{"formula": "Hf2ZrSeTe5", "sg": "P3m1", "xc": "r2SCAN+D3(BJ)", "frequency of the lowest Γ-point optical mode (negative values denote imaginary frequencies) [cm⁻¹]": 17.33}
{"formula": "Ba2AuIn3", "sg": "Cm", "xc": "DFT (r2SCAN)", "cell length a [Å]": 11.91, "b [Å]": 5.066, "c-axis lattice parameter [Å]": 8.384, "density [g/cc]": 7.253, "average nearest-neighbor distance ⟨dNN⟩ [Å]": 3.127, "conventional unit-cell parameter β [deg]": 132.4}
{"formula": "AlBr6Cs2Na", "sg": "Fm-3m", "xc": "DD-r2SCANH", "calculated energy gap [eV]": 5.44}
{"formula": "Ba2CaS6Ta", "sg": "C2/m", "xc": "MACE-MPA-0 (machine-learned potential)", "remark": "without LO-TO splitting", "ω_max(Γ) [cm⁻¹]": 385}
{"formula": "InGa3PSb2As", "sg": "Pmm2", "case": "-2% uniaxial strain along [001]", "xc": "SevenNet-l3i5 (machine-learned potential)", "V/N [A^3/atom]": 27.1}
{"formula": "AgGa2LiS4", "sg": "I-42m", "case": "(001) in-plane biaxial strain of +1.2%", "xc": "SevenNet-l3i5 (machine-learned potential)", "remark": "without LO-TO splitting", "ω_max(Γ) [cm⁻¹]": 381}
{"formula": "La3Tl3S3TeSe2", "sg": "Cm", "xc": "DD-r2SCANH", "calculated energy gap [eV]": 2.71}
{"formula": "Ru2Ag", "sg": "R32", "xc": "DFT-PBEsol", "calculated energy gap [eV]": 0.00}
{"formula": "AlB2-type CaSi2", "xc": "WC", "DOS within ~0.2 eV of EF [states/eV per atom]": 0.507, "average band velocity magnitude at EF [10⁵ m/s]": 6.794}
{"formula": "AgPt7", "sg": "Fm-3m", "xc": "DFT-PBEsol", "electrical resistivity at 300 K [uOhm cm]": 9.2}
{"formula": "YLuO2H2", "sg": "P-4m2", "xc": "DFT-PBEsol", "reciprocal of the direction-averaged inverse hole effective mass [m_e]": 1.558, "Hill-averaged shear modulus GH [GPa]": 80.50, "E_VRH [GPa]": 202.4, "c11 [GPa]": 244.2, "c12 [GPa]": 91.01}
{"formula": "Ca2Ni", "sg": "I4/mcm", "xc": "DFT (LDA)", "V/N [A^3/atom]": 23.5}